Task: estimate the r2SCAN+rVV10 result for ClF3(ads) on bare β-phase Ga2O3(010) (intact molecule, surface coverage 0.73 nm^-2) (remark: the surface is metastable, as it has a lower form; at best metastable, as a reacted form is lower in r2SCAN+rVV10).
Answer: shortest bond from adsorbate F to surface Ga 2.07 Å and largest change in Cl-F bond length on adsorption 0.145 Å